rock-salt barium monoselenide [Fm-3m, No. 225] was studied in r²SCAN, where its shear modulus (Hill average) equals 22.94 GPa, its Young's modulus (Hill average) equals 57.51 GPa, its elastic constant C11 equals 88.54 GPa, its elastic constant C12 equals 14.09 GPa, its elastic constant C44 equals 16.41 GPa and its Poisson's ratio (Hill average) equals 0.254.
AlCu₂Sc₃ [P4/mmm, No. 123] was studied in PET-OMat-S (machine-learned potential), where its shear modulus (Hill average) equals 40.13 GPa, its Young's modulus (Hill average) equals 103.6 GPa, its elastic constant C11 equals 114.7 GPa, its elastic constant C12 equals 62.86 GPa, its elastic constant C13 equals 70.86 GPa and its elastic constant C33 equals 104.7 GPa.